Simulation summary

Task: estimate the r²SCAN+rVV10 result for CuGaSi2As4 [I-4] (remark: without LO-TO splitting).
Answer: highest Γ-point phonon frequency 401 cm^-1

Task: estimate the r2SCAN result for CsAsTeO6 [P312].
Answer: static εr 7